DFT results

| Compound | Case | Functional | Remark | Fermi-referenced Cu 2p3/2 XPS binding energy calibrated to a single measured peak [eV] | Cu 2p3/2 relative binding energy (substrate line set to zero) [eV] |
|---|---|---|---|---|---|
| bare Cu(111) | surface Cu atom (bonded to 9 Cu, and to Si of the adsorbate; level with the adsorbate-free surface's top heavy atom; Cu-Cu 2.48 to 2.58 Å, Cu-adsorbate Si 2.79 Å) beside reacted Si(nPr)Cl3 (split into C3H7Cl2Si (on Cu) and Cl (on Cu)), coverage 1.14 per nm² | RPBE ΔSCF on r2SCAN+rVV10 geometries | its lab check passed, but had no case like this; other products may be lower | 932.61 | -0.20 |